DFT results

Crystal; Symmetry; System; Functional; Remark; Result; observed
WSeTe; -; two-dimensional structure; LDA; -; calculated VBM–CBM gap 1.4 eV; -
WMoS2Se2; P3m1; +4.5% biaxial strain in the (0001) plane; SevenNet-l3i5+D3(BJ) (machine-learned potential); -; cell volume per atom 20 Å3/atom; -
Cd4SeTe3; R3m; at 4 GPa; PET-OMat-S+D3(BJ) (machine-learned potential); -; cell volume per atom 31 Å3/atom; -
SiO2; I41/amd; -; BKS (force field); -; energy relative to the P213 phase -155.3 meV atom⁻¹; -
ordered SnS₁.₅Se₀.₅; P3m1; 1.5 GPa; PBE; doubtful; D(E) averaged from about 0.2 eV below to about 0.2 eV above EF 0.212 states/eV per atom; -
MnPTe3; -; sheet; LDA; -; net magnetic moment μ 0.3 μB per atom; -
defect chalcopyrite ZnGa2S4; I-4; -; PET-OMAD-S+D3(BJ) (machine-learned potential); -; cell volume per atom 20 Å3/atom; -
TaSi₄C₅; R3m; -; PBEsol; -; D(E) averaged from about 0.2 eV below to about 0.2 eV above EF 0.273 states/eV per atom; -
Pb2ZrSnO6; P4mm; -2.4% uniaxial strain along [001]; PBEsol; -; "orientationally averaged effective hole mass (harmonic average) 0.661 m_e; energy difference ΔE with respect to the unstrained lattice 5.365 meV atom⁻¹; uniaxial tensile stress (negative in compression) -5.088 GPa"; -
Au₃In₂Sn; C2/m; -; r2SCAN; doubtful: it includes the strain energy of another functional's geometry; formation energy per atom -0.1 eV atom⁻¹; -
hexagonal La2O3; P-3m1; -1% uniaxial strain along [0001]; PBE; -; "a-axis lattice constant 3.947 Å; lattice constant c 6.121 Å; calculated density 6.550 g/cc; ⟨dNN⟩ 2.444 Å; min. O–1NN distance 2.371 Å; first-shell O bond distance (max.) 2.734 Å"; "unstrained La2O3 (hP5, P-3m1): a = 3.94 Å; unstrained La2O3 (hexagonal, P-3m1): density 6.51 g/cm³ (X-ray)"
Sc₂Ge₂Te₅; P-3m1; -; LDA; -; "orientationally averaged effective hole mass (harmonic average) 0.529 m_e; GH 24.97 GPa; Young's modulus (Voigt–Reuss–Hill average) 62.18 GPa; C11 88.87 GPa; C12 22.08 GPa"; -
1T-HfSe2; P-3m1; -; LDA (VWN); -; conduction-band effective mass 0.42 m_e; -
Ga₂Sb₃N₄As; Imm2; -; HSE03; -; calculated VBM–CBM gap 0.0 eV; -
Cs2Sn2Cl3Br3; Pmm2; +2.4% biaxial strain in the (001) plane; r2SCAN; -; "first-shell Br bond distance (max.) 3.143 Å; strain component in the direction normal to (001) -2.176 %"; -
GaBNP; P-6m2; at 1 GPa; r²SCAN+D3(BJ); -; calculated VBM–CBM gap 1.0 eV; -
CuFeCoAu; Pmm2; -1.6% biaxial strain in the (001) plane; PBE; -; calculated VBM–CBM gap 0.0 eV; -
Nb₃WSi₂; C2; -; AM05; -; formation energy per atom -0.5 eV atom⁻¹; -
Cd₂BiAsS₆; P-31c; -; PBE; doubtful: the gap is so narrow that the bands may be inverted; conduction-band effective mass 0.83 m_e; -
RbI; -; two-dimensional structure; PBEsol; -; formation energy per atom -1.6 eV atom⁻¹; -
WPtPd; Imm2; -2.4% biaxial strain in the (001) plane; PBEsol; -; "D(E) averaged from about 0.2 eV below to about 0.2 eV above EF 0.547 states/eV per atom; mean Fermi velocity ⟨vF⟩ 5.191 10⁵ m/s; energy difference ΔE with respect to the unstrained lattice 32.53 meV atom⁻¹; ⟨σ∥⟩ (tension positive) -15.18 GPa"; -
ZrPdSi₂; Pmc2₁; -; PBE; -; formation energy per atom -0.5 eV atom⁻¹; -
AlH3; R-3c; -; PBE; -; minimum optical phonon frequency ω_min at the Γ point (imaginary modes negative) 309.8 1/cm; -
Pb₂TiRuO₆; Pmm2; (001) in-plane biaxial strain of +1.6%; PBE; doubtful: the k-mesh, or the interpolation on it, may be too coarse; "D(E) averaged from about 0.2 eV below to about 0.2 eV above EF 0.362 states/eV per atom; electron spin polarization in an energy window around EF 14.29 %"; -